Within RPBE//rev-vdW-DF2, the H2* → 2H* step on Ru(10-15) precovered with N,N'-dimethylacetamidinate (Me-amd) at 2.4 per nm² (1.69 nm² cell, Me-amd: N,N'-dimethylacetamidinate) is found to have a reverse activation energy relative to the separately adsorbed products of 1.41 eV.
The removal of one surface atom as NO(g) on cubic TaN(100), initially unterminated, after 1.3 N/nm² were exchanged for 2 O each (surface unit cell of 0.77 nm²) was studied in r²SCAN+rVV10 (remark: not checked against measurements; a rebuilt layer, which a real surface needn't reach; an upper bound; r2SCAN+rVV10's magnetism here may be an artefact; the starting surface has a lower form), where its ΔE_removal at the most favorable site found, with any ligands drawn from the surface equals 9.20 eV.
Cr on C's site in Si2CN4 [Aea2] was studied in DD-RSH-CAM (remark: less sure for a partly filled d or f shell; the carriers may be the host's own; a charge may not be stable; this method missed its lab check), where its (2-/4-) charge transition level above the VBM equals 6.68 eV and its (2-/4-) charge transition level below the CBM equals 0.78 eV.
Within RPBE//rev-vdW-DF2, Si2Cl6* on Ni/Si-terminated NiSi(111) bearing 1.3 pre-adsorbed N,N′-diisopropylacetamidinate (iPr-amd) ligands per nm² (1.54 nm² cell, iPr-amd: N,N'-diisopropylacetamidinate) (remark: the same calculation in rev-vdW-DF2 missed its lab check on clean surfaces; the clean surface's cell may differ in width) is found to have a ΔΔE_ads vs. clean surface (positive = weaker binding) of -0.11 eV.
An F atom (bonded to Mo; F-Mo 1.86 Å) of intact adsorbed MoF6 on bare β-Ga2O3(010) (coverage 0.73 per nm²) was studied in HSE06 ΔSCF on r²SCAN+rVV10 geometries (remark: not checked against measurements; the surface is metastable, as it has a lower form; partly dissociated, with a bond stretched by over 18%; at best metastable, as a reacted form is lower; a bond of the surface opens; less sure, as electrons probably drifted into a level that the hole pulls down), where its EB(F 1s) − EB(F 1s, F bonded to Mo in MoF6 gas) equals -3.27 eV.
The complex formed by Y on the La site and Al on the La site in hexagonal lanthana (charge -1, spin 1/2, about Cs symmetry, nucleus: La with 7 O at 2.37 to 2.82 Å, 5.21 Å from the atom with the most spin) was studied in r²SCAN on HSE06 geometries (remark: the isotropic part lacks core polarization), where its ¹³⁹La isotropic hyperfine coupling constant equals -7.86 MHz and its ¹³⁹La dipolar hyperfine term A_dip (A∥ = A_iso + 2A_dip) equals 3.81 MHz.
Within r²SCAN on HSE06 geometries, the complex formed by an Al vacancy and Mg on the Al site in wurtzite aluminum nitride [#186] (charge 0, spin 1, about Cs symmetry, nucleus: N with 3 Al at 1.89 to 1.90 Å, with the most spin) (remark: the ground state is unsure; may be spin-contaminated) is found to have a ¹⁴N NQCC of 5.60 MHz and a Voronoi spin population of the atom of 0.832 electrons.
Within rev-vdW-DF2 on r²SCAN+rVV10 geometries, one H2 molecule in CaMgSi2O6 in the amorphous state (at one cell's bottleneck, in a ring of 1 Ca, 2 Mg, 2 Si and 5 O atoms, centred 1.73 Å from the nearest atom of the undisturbed glass, closest contact H to O 1.81 Å) (remark: not checked against measurements; a learned potential made the glass) is found to have a permeation barrier (highest point on the lowest-barrier path through the glass, relative to the free gas) of 1.45 eV and a diffusion activation energy ED (maximum along the most favourable pathway through the glass, measured from the most stable site) of 1.38 eV.